Ca5La2Mn8O24 [Pm] | r2SCAN+U | density 5.16 g/cm³
Mo2N3 [P63/mmc] | DFT-r2SCAN | volume 11 Å³/atom